Simulation summary

At the r2SCAN level, F1 O39 Pb8 Rh1 Ti15(001) (space group No. 8) shows a surface energy of 0.8 J/m2.
According to r2SCAN, Al14 As27 Ga13 Ge2(10-11) (space group No. 146) (remark: may be polar) has a surface energy of 1.0 J/m2.
According to r2SCAN+rVV10, the (110) surface of Li2PtSb (space group F-43m) has a surface energy of 0.9 J/m2.
According to r2SCAN, Br3 Li1 Pb3 S4 Si1(21-31) (space group No. 173) has a surface energy of 0.3 J/m2.
According to r2SCAN+rVV10, the (111) surface of AlPoI (space group P21/c) has a surface energy of 0.2 J/m2.
According to r2SCAN, the (001) surface of Sr2IrO3 (space group Immm) has a surface energy of 0.8 J/m2.
At the r2SCAN+rVV10 level, Cs1 Ga3 Te3 Th3(0001) (space group No. 162) shows a surface energy of 0.3 J/m2.
At the r2SCAN level, Ca1 Cu6 La2(0001) (space group No. 191) shows a surface energy of 1.1 J/m2.
At the r2SCAN+rVV10 level, Ge3 Ni11 S2(001) (space group No. 139) shows a surface energy of 0.2 J/m2.
According to r2SCAN, Pd1 Sn6 Y2(041) (space group No. 65) has a surface energy of 0.8 J/m2.
According to r2SCAN, K1 O6 Ta1 Te1(011) (space group No. 74) (remark: may be polar) has a surface energy of 1.5 J/m2.
According to r2SCAN, the (10-10) surface of GaHfV2N2 (space group P63/mmc) has a surface energy of 1.6 J/m2.
At the r2SCAN level, Nb1 O5 V1(001) (space group No. 129) shows a surface energy of 0.3 J/m2.
At the r2SCAN level, Ir3 O14 Pb4 Pt1(001) (space group No. 12) (remark: perhaps lowered by a distortion) shows a surface energy of 1.1 J/m2.
At the r2SCAN+U level, the (110) surface of Pd3Ti2Ta2O12 (space group C2/m) (remark: may be polar) shows a surface energy of 1.1 J/m2.
According to r2SCAN, Au11 Bi6 Re1 Sb12 Te6(10-12) (space group No. 147) (remark: perhaps lowered by a distortion) has a surface energy of 0.4 J/m2.